DFT results

MS0 gives Hf2TiRh3 (P4/mmm, no. 123) a DOS near E_F (about ±0.2 eV) of 0.937 states/eV per atom.
r2SCAN meta-GGA predicts that Ta substituting for Cu in Ti4Cu2O (Fd-3m) (1 in 8) has an a-axis lattice constant of 11.47 Å, a mean dopant–neighbour distance over the 12 closest atoms of 2.741 Å and a volumetric strain based on volume per atom of 2.017 %.
r2SCAN meta-GGA predicts that Zn substituting for Ni in RhPdNiAl (F-43m, no. 216) (1/8 substitution) (remark: doubtful) has a total magnetic moment per cell of 7.12 μB.
DFT-LDA predicts that Te substituting for Br (site 1 of 2) in Cs4HBr3 (Cmmm, no. 65) (doped with 5.56% tellurium) has a total magnetic moment per cell of 1 μB and a maximum spin magnetic moment on a single atom of 0.734 μB.